DFT results

compound & symmetry & case & functional & remark & result \\
\hline
boron nitride & F$\bar{4}$3m & La atom occupying a B lattice site (La$_{\mathrm{B}}$) & r²SCAN with HSE06 band edges & - & maximum stable charge state, q$_{max}$ 2 e; lower limit of the stable charge states 0.00 e \\
rhombohedral Sb2Te3 & R-3m & interstitial Zn & HSE06 hybrid DFT & a further charge may be stable; a lower state may be missing; this method missed its lab check & maximum stable charge state, q$_{max}$ 2 e; lower limit of the stable charge states 0.00 e \\
corundum (aluminum(III) oxide) & - & vanadium atom occupying an Al lattice site & r²SCAN with HSE06 band edges & a further charge may be stable; this method missed its lab check & maximum stable charge state, q$_{max}$ 2 e; lower limit of the stable charge states -1 e \\
IGZO & R3m & Ge atom occupying an In lattice site (Ge$_{\mathrm{In}}$) & r²SCAN with HSE06 band edges & this method missed its lab check & maximum stable charge state, q$_{max}$ 1 e; lower limit of the stable charge states 0.00 e \\
zinc telluride & F$\bar{4}$3m & interstitial Ti atom (Ti$_{\mathrm{i}}$) & DD-RSH-CAM & a lower state may be missing; a further charge may be stable; this method missed its lab check & maximum stable charge state, q$_{max}$ 2 e; lower limit of the stable charge states 0.00 e \\
α-MoO3 & Pnma & interstitial K & HSE06 hybrid DFT & a lower state may be missing; a further charge may be stable; this method missed its lab check & maximum stable charge state, q$_{max}$ 1 e; lower limit of the stable charge states 0.00 e \\
C & Fd-3m & Zn on C's site & HSE06 hybrid DFT & - & maximum stable charge state, q$_{max}$ 1 e; lower limit of the stable charge states -2 e \\
α-quartz silicon(IV) oxide & - & interstitial Cu atom (Cu$_{\mathrm{i}}$) & r²SCAN with HSE06 band edges & a lower state may be missing & maximum stable charge state, q$_{max}$ 2 e; lower limit of the stable charge states -1 e \\
MgO & Fm-3m & Zr on Mg's site & DD-RSH-CAM & - & maximum stable charge state, q$_{max}$ 2 e; lower limit of the stable charge states -1 e \\
ordered Ga$_{0.125}$Al$_{0.875}$N & Cm & W atom occupying an Al lattice site (W$_{\mathrm{Al}}$), ordered alloy, Wyckoff position 4b, coordinated by 4 N at an average distance of 1.89 Å & HSE06 hybrid DFT & - & maximum stable charge state, q$_{max}$ 3 e \\
corundum-type gallium sesquioxide & - & Zr atom occupying a Ga lattice site (Zr$_{\mathrm{Ga}}$) & HSE06 hybrid DFT & this method missed its lab check & maximum stable charge state, q$_{max}$ 1 e; lower limit of the stable charge states 0.00 e \\
3C-carborundum & F$\bar{4}$3m & Sb atom occupying a C lattice site (Sb$_{\mathrm{C}}$) & r²SCAN with HSE06 band edges & a further charge may be stable; this method missed its lab check & maximum stable charge state, q$_{max}$ 1 e; lower limit of the stable charge states 0.00 e \\
ordered Ge$_{0.25}$Si$_{0.75}$ & P$\bar{4}$m2 & Al atom occupying a Ge lattice site (Al$_{\mathrm{Ge}}$), alloy with ordered site occupancies & HSE06 hybrid DFT & this method missed its lab check & maximum stable charge state, q$_{max}$ 0.00 e; lower limit of the stable charge states -1 e \\
wurtzite indium mononitride & P6$_3$mc & Sb atom occupying an In lattice site (Sb$_{\mathrm{In}}$) & DD-RSH-CAM & a further charge may be stable; this method missed its lab check & maximum stable charge state, q$_{max}$ 2 e; lower limit of the stable charge states 0.00 e \\
disilicon dinitride oxide & Cmc2$_1$ & Cl atom occupying an O lattice site (Cl$_{\mathrm{O}}$) & HSE06 hybrid DFT & the carriers may be the host's own; a further charge may be stable; this method missed its lab check & maximum stable charge state, q$_{max}$ 1 e \\
HfZrO4 & Cmmm & Sc on Hf's site & HSE06 hybrid DFT & a lower state may be missing; a further charge may be stable; not checked against measurements & maximum stable charge state, q$_{max}$ 1 e; lower limit of the stable charge states -1 e \\